Simulation summary

At the scalar-relativistic r2SCAN level, the tin–iodine neutral-atom pair in isolation (screened-to-unscreened ratio of the internuclear potential, for the lowest state found) (remark: not checked against measurements) shows a V(r)/[Z₁Z₂e²/(4πε₀r)] at a separation of 0.35 Å of 0.0883, a V(r)/[Z₁Z₂e²/(4πε₀r)] at a separation of 0.4 Å of 0.0706, a V(r)/[Z₁Z₂e²/(4πε₀r)] at a separation of 0.45 Å of 0.0576, a V(r)/[Z₁Z₂e²/(4πε₀r)] at a separation of 0.5 Å of 0.0474, a V(r)/[Z₁Z₂e²/(4πε₀r)] at a separation of 0.6 Å of 0.0322 and a V(r)/[Z₁Z₂e²/(4πε₀r)] at a separation of 0.7 Å of 0.0221. According to scalar-relativistic r2SCAN, the krypton–niobium neutral-atom pair in isolation (screened-to-unscreened ratio of the internuclear potential, for the lowest state found) (remark: not checked against measurements) has a V(r)/[Z₁Z₂e²/(4πε₀r)] at a separation of 2.2 Å of 0.000151, a V(r)/[Z₁Z₂e²/(4πε₀r)] at a separation of 2.4 Å of 5.3e-05, a V(r)/[Z₁Z₂e²/(4πε₀r)] at a separation of 2.6 Å of 1.01e-05 and a V(r)/[Z₁Z₂e²/(4πε₀r)] at a separation of 2.8 Å of -6.06e-06. At the scalar-relativistic r2SCAN level, the manganese–ruthenium neutral-atom pair in isolation (screened-to-unscreened ratio of the internuclear potential, for the lowest state found) (remark: not checked against measurements) shows a V(r)/[Z₁Z₂e²/(4πε₀r)] at a separation of 0.6 Å of 0.0373, a V(r)/[Z₁Z₂e²/(4πε₀r)] at a separation of 0.7 Å of 0.0235, a V(r)/[Z₁Z₂e²/(4πε₀r)] at a separation of 0.8 Å of 0.0150, a V(r)/[Z₁Z₂e²/(4πε₀r)] at a separation of 0.9 Å of 0.00974, a V(r)/[Z₁Z₂e²/(4πε₀r)] at a separation of 1 Å of 0.00634 and a V(r)/[Z₁Z₂e²/(4πε₀r)] at a separation of 1.1 Å of 0.00407. According to scalar-relativistic r2SCAN, the fluorine–antimony neutral-atom pair in isolation (screened-to-unscreened ratio of the internuclear potential, for the lowest state found) (remark: not checked against measurements) has a V(r)/[Z₁Z₂e²/(4πε₀r)] at a separation of 1.8 Å of -0.00111. According to scalar-relativistic r2SCAN, the lithium–tellurium neutral-atom pair in isolation (screened-to-unscreened ratio of the internuclear potential, for the lowest state found) (remark: not checked against measurements) has a V(r)/[Z₁Z₂e²/(4πε₀r)] at a separation of 1.4 Å of 0.00467, a V(r)/[Z₁Z₂e²/(4πε₀r)] at a separation of 1.5 Å of 0.00313, a V(r)/[Z₁Z₂e²/(4πε₀r)] at a separation of 1.6 Å of 0.00186, a V(r)/[Z₁Z₂e²/(4πε₀r)] at a separation of 1.8 Å of 3.03e-05 and a V(r)/[Z₁Z₂e²/(4πε₀r)] at a separation of 2 Å of -0.00138. According to scalar-relativistic r2SCAN, the neon–indium neutral-atom pair in isolation (screened-to-unscreened ratio of the internuclear potential, for the lowest state found) (remark: not checked against measurements) has a V(r)/[Z₁Z₂e²/(4πε₀r)] at a separation of 0.5 Å of 0.0690, a V(r)/[Z₁Z₂e²/(4πε₀r)] at a separation of 0.6 Å of 0.0467, a V(r)/[Z₁Z₂e²/(4πε₀r)] at a separation of 0.7 Å of 0.0327, a V(r)/[Z₁Z₂e²/(4πε₀r)] at a separation of 0.8 Å of 0.0236, a V(r)/[Z₁Z₂e²/(4πε₀r)] at a separation of 0.9 Å of 0.0173 and a V(r)/[Z₁Z₂e²/(4πε₀r)] at a separation of 1 Å of 0.0125. According to scalar-relativistic r2SCAN, the germanium–xenon neutral-atom pair in isolation (screened-to-unscreened ratio of the internuclear potential, for the lowest state found) (remark: not checked against measurements) has a V(r)/[Z₁Z₂e²/(4πε₀r)] at a separation of 1.3 Å of 0.00327, a V(r)/[Z₁Z₂e²/(4πε₀r)] at a separation of 1.4 Å of 0.00244, a V(r)/[Z₁Z₂e²/(4πε₀r)] at a separation of 1.5 Å of 0.00182, a V(r)/[Z₁Z₂e²/(4πε₀r)] at a separation of 1.6 Å of 0.00135, a V(r)/[Z₁Z₂e²/(4πε₀r)] at a separation of 1.8 Å of 0.000718 and a V(r)/[Z₁Z₂e²/(4πε₀r)] at a separation of 2 Å of 0.000365. At the scalar-relativistic r2SCAN level, an isolated pair of neutral He and Br atoms (lowest electronic state found, the interaction energy over the bare nuclei's repulsion) (remark: not checked against measurements) shows a V(r)/[Z₁Z₂e²/(4πε₀r)] at a separation of 0.7 Å of 0.0432, a V(r)/[Z₁Z₂e²/(4πε₀r)] at a separation of 0.8 Å of 0.0306, a V(r)/[Z₁Z₂e²/(4πε₀r)] at a separation of 0.9 Å of 0.0225, a V(r)/[Z₁Z₂e²/(4πε₀r)] at a separation of 1 Å of 0.0171, a V(r)/[Z₁Z₂e²/(4πε₀r)] at a separation of 1.1 Å of 0.0130 and a V(r)/[Z₁Z₂e²/(4πε₀r)] at a separation of 1.2 Å of 0.00999. At the scalar-relativistic r2SCAN level, an isolated pair of neutral Li and Y atoms (lowest electronic state found, the interaction energy over the bare nuclei's repulsion) (remark: not checked against measurements) shows a V(r)/[Z₁Z₂e²/(4πε₀r)] at a separation of 0.1 Å of 0.482, a V(r)/[Z₁Z₂e²/(4πε₀r)] at a separation of 0.125 Å of 0.417, a V(r)/[Z₁Z₂e²/(4πε₀r)] at a separation of 0.15 Å of 0.362, a V(r)/[Z₁Z₂e²/(4πε₀r)] at a separation of 0.2 Å of 0.279, a V(r)/[Z₁Z₂e²/(4πε₀r)] at a separation of 0.25 Å of 0.225 and a V(r)/[Z₁Z₂e²/(4πε₀r)] at a separation of 0.3 Å of 0.187. At the scalar-relativistic r2SCAN level, the germanium–platinum neutral-atom pair in isolation (screened-to-unscreened ratio of the internuclear potential, for the lowest state found) (remark: not checked against measurements) shows a V(r)/[Z₁Z₂e²/(4πε₀r)] at a separation of 0.35 Å of 0.0837, a V(r)/[Z₁Z₂e²/(4πε₀r)] at a separation of 0.4 Å of 0.0655, a V(r)/[Z₁Z₂e²/(4πε₀r)] at a separation of 0.45 Å of 0.0520, a V(r)/[Z₁Z₂e²/(4πε₀r)] at a separation of 0.5 Å of 0.0414, a V(r)/[Z₁Z₂e²/(4πε₀r)] at a separation of 0.6 Å of 0.0260 and a V(r)/[Z₁Z₂e²/(4πε₀r)] at a separation of 0.7 Å of 0.0168. At the scalar-relativistic r2SCAN level, the neon–xenon neutral-atom pair in isolation (screened-to-unscreened ratio of the internuclear potential, for the lowest state found) (remark: this method missed its lab check on noble gases' repulsion below 80 eV) shows a V(r)/[Z₁Z₂e²/(4πε₀r)] at a separation of 0.2 Å of 0.248, a V(r)/[Z₁Z₂e²/(4πε₀r)] at a separation of 0.25 Å of 0.191, a V(r)/[Z₁Z₂e²/(4πε₀r)] at a separation of 0.3 Å of 0.152, a V(r)/[Z₁Z₂e²/(4πε₀r)] at a separation of 0.35 Å of 0.124, a V(r)/[Z₁Z₂e²/(4πε₀r)] at a separation of 0.4 Å of 0.101 and a V(r)/[Z₁Z₂e²/(4πε₀r)] at a separation of 0.45 Å of 0.0822. According to scalar-relativistic r2SCAN, the bromine–krypton neutral-atom pair in isolation (screened-to-unscreened ratio of the internuclear potential, for the lowest state found) (remark: not checked against measurements) has a V(r)/[Z₁Z₂e²/(4πε₀r)] at a separation of 0.7 Å of 0.0246, a V(r)/[Z₁Z₂e²/(4πε₀r)] at a separation of 0.8 Å of 0.0172, a V(r)/[Z₁Z₂e²/(4πε₀r)] at a separation of 0.9 Å of 0.0125, a V(r)/[Z₁Z₂e²/(4πε₀r)] at a separation of 1 Å of 0.00935, a V(r)/[Z₁Z₂e²/(4πε₀r)] at a separation of 1.1 Å of 0.00699 and a V(r)/[Z₁Z₂e²/(4πε₀r)] at a separation of 1.2 Å of 0.00519. At the scalar-relativistic r2SCAN level, the lithium–iodine neutral-atom pair in isolation (screened-to-unscreened ratio of the internuclear potential, for the lowest state found) (remark: not checked against measurements) shows a V(r)/[Z₁Z₂e²/(4πε₀r)] at a separation of 0.8 Å of 0.0309, a V(r)/[Z₁Z₂e²/(4πε₀r)] at a separation of 0.9 Å of 0.0226, a V(r)/[Z₁Z₂e²/(4πε₀r)] at a separation of 1 Å of 0.0170, a V(r)/[Z₁Z₂e²/(4πε₀r)] at a separation of 1.1 Å of 0.0128, a V(r)/[Z₁Z₂e²/(4πε₀r)] at a separation of 1.2 Å of 0.00963 and a V(r)/[Z₁Z₂e²/(4πε₀r)] at a separation of 1.3 Å of 0.00695. At the scalar-relativistic r2SCAN level, the palladium–tin neutral-atom pair in isolation (screened-to-unscreened ratio of the internuclear potential, for the lowest state found) (remark: not checked against measurements) shows a V(r)/[Z₁Z₂e²/(4πε₀r)] at a separation of 0.8 Å of 0.0154, a V(r)/[Z₁Z₂e²/(4πε₀r)] at a separation of 0.9 Å of 0.0108, a V(r)/[Z₁Z₂e²/(4πε₀r)] at a separation of 1 Å of 0.00775, a V(r)/[Z₁Z₂e²/(4πε₀r)] at a separation of 1.1 Å of 0.00555, a V(r)/[Z₁Z₂e²/(4πε₀r)] at a separation of 1.2 Å of 0.00392 and a V(r)/[Z₁Z₂e²/(4πε₀r)] at a separation of 1.3 Å of 0.00271. At the scalar-relativistic r2SCAN level, an isolated pair of neutral Al and Cr atoms (lowest electronic state found, the interaction energy over the bare nuclei's repulsion) (remark: not checked against measurements) shows a V(r)/[Z₁Z₂e²/(4πε₀r)] at a separation of 0.45 Å of 0.0895, a V(r)/[Z₁Z₂e²/(4πε₀r)] at a separation of 0.5 Å of 0.0734, a V(r)/[Z₁Z₂e²/(4πε₀r)] at a separation of 0.6 Å of 0.0519, a V(r)/[Z₁Z₂e²/(4πε₀r)] at a separation of 0.7 Å of 0.0386, a V(r)/[Z₁Z₂e²/(4πε₀r)] at a separation of 0.8 Å of 0.0289 and a V(r)/[Z₁Z₂e²/(4πε₀r)] at a separation of 0.9 Å of 0.0208. According to scalar-relativistic r2SCAN, an isolated pair of neutral O and Ta atoms (lowest electronic state found, the interaction energy over the bare nuclei's repulsion) (remark: not checked against measurements) has a V(r)/[Z₁Z₂e²/(4πε₀r)] at a separation of 0.5 Å of 0.0508, a V(r)/[Z₁Z₂e²/(4πε₀r)] at a separation of 0.6 Å of 0.0332 and a V(r)/[Z₁Z₂e²/(4πε₀r)] at a separation of 0.7 Å of 0.0214. According to scalar-relativistic r2SCAN, the chlorine–copper neutral-atom pair in isolation (screened-to-unscreened ratio of the internuclear potential, for the lowest state found) (remark: not checked against measurements) has a V(r)/[Z₁Z₂e²/(4πε₀r)] at a separation of 0.2 Å of 0.263, a V(r)/[Z₁Z₂e²/(4πε₀r)] at a separation of 0.25 Å of 0.205, a V(r)/[Z₁Z₂e²/(4πε₀r)] at a separation of 0.3 Å of 0.159, a V(r)/[Z₁Z₂e²/(4πε₀r)] at a separation of 0.35 Å of 0.124, a V(r)/[Z₁Z₂e²/(4πε₀r)] at a separation of 0.4 Å of 0.0989 and a V(r)/[Z₁Z₂e²/(4πε₀r)] at a separation of 0.45 Å of 0.0806. According to scalar-relativistic r2SCAN, an isolated pair of neutral O and Au atoms (lowest electronic state found, the interaction energy over the bare nuclei's repulsion) (remark: not checked against measurements) has a V(r)/[Z₁Z₂e²/(4πε₀r)] at a separation of 1.8 Å of -0.000512. At the scalar-relativistic r2SCAN level, the copper–hafnium neutral-atom pair in isolation (screened-to-unscreened ratio of the internuclear potential, for the lowest state found) (remark: not checked against measurements; lacks spin-orbit coupling, which matters here) shows a V(r)/[Z₁Z₂e²/(4πε₀r)] at a separation of 1.6 Å of 0.000355, a V(r)/[Z₁Z₂e²/(4πε₀r)] at a separation of 1.8 Å of 9.07e-05, a V(r)/[Z₁Z₂e²/(4πε₀r)] at a separation of 2 Å of -5.2e-05 and a V(r)/[Z₁Z₂e²/(4πε₀r)] at a separation of 2.2 Å of -0.000129. At the scalar-relativistic r2SCAN level, the boron–barium neutral-atom pair in isolation (screened-to-unscreened ratio of the internuclear potential, for the lowest state found) (remark: not checked against measurements) shows a V(r)/[Z₁Z₂e²/(4πε₀r)] at a separation of 0.15 Å of 0.340, a V(r)/[Z₁Z₂e²/(4πε₀r)] at a separation of 0.2 Å of 0.263, a V(r)/[Z₁Z₂e²/(4πε₀r)] at a separation of 0.25 Å of 0.204, a V(r)/[Z₁Z₂e²/(4πε₀r)] at a separation of 0.3 Å of 0.161, a V(r)/[Z₁Z₂e²/(4πε₀r)] at a separation of 0.35 Å of 0.131 and a V(r)/[Z₁Z₂e²/(4πε₀r)] at a separation of 0.4 Å of 0.109. According to scalar-relativistic r2SCAN, the zinc–platinum neutral-atom pair in isolation (screened-to-unscreened ratio of the internuclear potential, for the lowest state found) (remark: not checked against measurements) has a V(r)/[Z₁Z₂e²/(4πε₀r)] at a separation of 0.8 Å of 0.0111 and a V(r)/[Z₁Z₂e²/(4πε₀r)] at a separation of 0.9 Å of 0.00753. At the scalar-relativistic r2SCAN level, an isolated pair of neutral Ar and Br atoms (lowest electronic state found, the interaction energy over the bare nuclei's repulsion) (remark: not checked against measurements) shows a V(r)/[Z₁Z₂e²/(4πε₀r)] at a separation of 0.5 Å of 0.0669, a V(r)/[Z₁Z₂e²/(4πε₀r)] at a separation of 0.6 Å of 0.0451, a V(r)/[Z₁Z₂e²/(4πε₀r)] at a separation of 0.7 Å of 0.0324, a V(r)/[Z₁Z₂e²/(4πε₀r)] at a separation of 0.8 Å of 0.0243, a V(r)/[Z₁Z₂e²/(4πε₀r)] at a separation of 0.9 Å of 0.0184 and a V(r)/[Z₁Z₂e²/(4πε₀r)] at a separation of 1 Å of 0.0137. At the scalar-relativistic r2SCAN level, the silicon–scandium neutral-atom pair in isolation (screened-to-unscreened ratio of the internuclear potential, for the lowest state found) (remark: not checked against measurements) shows a V(r)/[Z₁Z₂e²/(4πε₀r)] at a separation of 0.15 Å of 0.366, a V(r)/[Z₁Z₂e²/(4πε₀r)] at a separation of 0.2 Å of 0.279, a V(r)/[Z₁Z₂e²/(4πε₀r)] at a separation of 0.25 Å of 0.221, a V(r)/[Z₁Z₂e²/(4πε₀r)] at a separation of 0.3 Å of 0.182, a V(r)/[Z₁Z₂e²/(4πε₀r)] at a separation of 0.35 Å of 0.148 and a V(r)/[Z₁Z₂e²/(4πε₀r)] at a separation of 0.4 Å of 0.119. According to scalar-relativistic r2SCAN, the silver–cesium neutral-atom pair in isolation (screened-to-unscreened ratio of the internuclear potential, for the lowest state found) (remark: not checked against measurements) has a V(r)/[Z₁Z₂e²/(4πε₀r)] at a separation of 2.4 Å of -2.26e-05 and a V(r)/[Z₁Z₂e²/(4πε₀r)] at a separation of 2.6 Å of -7.36e-05. According to scalar-relativistic r2SCAN, the lithium–bromine neutral-atom pair in isolation (screened-to-unscreened ratio of the internuclear potential, for the lowest state found) (remark: not checked against measurements) has a V(r)/[Z₁Z₂e²/(4πε₀r)] at a separation of 0.8 Å of 0.0310, a V(r)/[Z₁Z₂e²/(4πε₀r)] at a separation of 0.9 Å of 0.0235, a V(r)/[Z₁Z₂e²/(4πε₀r)] at a separation of 1 Å of 0.0178, a V(r)/[Z₁Z₂e²/(4πε₀r)] at a separation of 1.1 Å of 0.0130, a V(r)/[Z₁Z₂e²/(4πε₀r)] at a separation of 1.2 Å of 0.00881 and a V(r)/[Z₁Z₂e²/(4πε₀r)] at a separation of 1.3 Å of 0.00529. According to scalar-relativistic r2SCAN, the helium–antimony neutral-atom pair in isolation (screened-to-unscreened ratio of the internuclear potential, for the lowest state found) (remark: not checked against measurements) has a V(r)/[Z₁Z₂e²/(4πε₀r)] at a separation of 2.4 Å of 0.000778, a V(r)/[Z₁Z₂e²/(4πε₀r)] at a separation of 2.6 Å of 0.000483, a V(r)/[Z₁Z₂e²/(4πε₀r)] at a separation of 2.8 Å of 0.000296, a V(r)/[Z₁Z₂e²/(4πε₀r)] at a separation of 3 Å of 0.000181 and a V(r)/[Z₁Z₂e²/(4πε₀r)] at a separation of 3.25 Å of 9.64e-05. At the scalar-relativistic r2SCAN level, the sulfur–cobalt neutral-atom pair in isolation (screened-to-unscreened ratio of the internuclear potential, for the lowest state found) (remark: not checked against measurements) shows a V(r)/[Z₁Z₂e²/(4πε₀r)] at a separation of 0.2 Å of 0.265, a V(r)/[Z₁Z₂e²/(4πε₀r)] at a separation of 0.25 Å of 0.208, a V(r)/[Z₁Z₂e²/(4πε₀r)] at a separation of 0.3 Å of 0.163, a V(r)/[Z₁Z₂e²/(4πε₀r)] at a separation of 0.35 Å of 0.129, a V(r)/[Z₁Z₂e²/(4πε₀r)] at a separation of 0.4 Å of 0.102 and a V(r)/[Z₁Z₂e²/(4πε₀r)] at a separation of 0.45 Å of 0.0821. According to scalar-relativistic r2SCAN, the sulfur–zirconium neutral-atom pair in isolation (screened-to-unscreened ratio of the internuclear potential, for the lowest state found) (remark: not checked against measurements; r2SCAN's free Zr atom has a configuration that isn't the lowest in CCSD(T)) has a V(r)/[Z₁Z₂e²/(4πε₀r)] at a separation of 1.5 Å of 0.00158, a V(r)/[Z₁Z₂e²/(4πε₀r)] at a separation of 1.6 Å of 0.000673, a V(r)/[Z₁Z₂e²/(4πε₀r)] at a separation of 1.8 Å of -0.000524 and a V(r)/[Z₁Z₂e²/(4πε₀r)] at a separation of 2 Å of -0.00115. According to scalar-relativistic r2SCAN, the technetium–antimony neutral-atom pair in isolation (screened-to-unscreened ratio of the internuclear potential, for the lowest state found) (remark: not checked against measurements) has a V(r)/[Z₁Z₂e²/(4πε₀r)] at a separation of 0.8 Å of 0.0155, a V(r)/[Z₁Z₂e²/(4πε₀r)] at a separation of 0.9 Å of 0.0110 and a V(r)/[Z₁Z₂e²/(4πε₀r)] at a separation of 1 Å of 0.00791. According to scalar-relativistic r2SCAN, the tantalum–thallium neutral-atom pair in isolation (screened-to-unscreened ratio of the internuclear potential, for the lowest state found) (remark: not checked against measurements; lacks spin-orbit coupling, which matters here) has a V(r)/[Z₁Z₂e²/(4πε₀r)] at a separation of 2 Å of 9.87e-05, a V(r)/[Z₁Z₂e²/(4πε₀r)] at a separation of 2.2 Å of 1.71e-05, a V(r)/[Z₁Z₂e²/(4πε₀r)] at a separation of 2.4 Å of -2.5e-05 and a V(r)/[Z₁Z₂e²/(4πε₀r)] at a separation of 2.6 Å of -4.83e-05. According to scalar-relativistic r2SCAN, the sodium–tantalum neutral-atom pair in isolation (screened-to-unscreened ratio of the internuclear potential, for the lowest state found) (remark: not checked against measurements) has a V(r)/[Z₁Z₂e²/(4πε₀r)] at a separation of 0.25 Å of 0.166, a V(r)/[Z₁Z₂e²/(4πε₀r)] at a separation of 0.3 Å of 0.127, a V(r)/[Z₁Z₂e²/(4πε₀r)] at a separation of 0.35 Å of 0.0983, a V(r)/[Z₁Z₂e²/(4πε₀r)] at a separation of 0.4 Å of 0.0776, a V(r)/[Z₁Z₂e²/(4πε₀r)] at a separation of 0.45 Å of 0.0623 and a V(r)/[Z₁Z₂e²/(4πε₀r)] at a separation of 0.5 Å of 0.0503. According to scalar-relativistic r2SCAN, the krypton–rhodium neutral-atom pair in isolation (screened-to-unscreened ratio of the internuclear potential, for the lowest state found) (remark: not checked against measurements) has a V(r)/[Z₁Z₂e²/(4πε₀r)] at a separation of 2.2 Å of 5.48e-05, a V(r)/[Z₁Z₂e²/(4πε₀r)] at a separation of 2.4 Å of 2.58e-05, a V(r)/[Z₁Z₂e²/(4πε₀r)] at a separation of 2.6 Å of 1.87e-05, a V(r)/[Z₁Z₂e²/(4πε₀r)] at a separation of 2.8 Å of 4.09e-06 and a V(r)/[Z₁Z₂e²/(4πε₀r)] at a separation of 3 Å of -2.16e-06.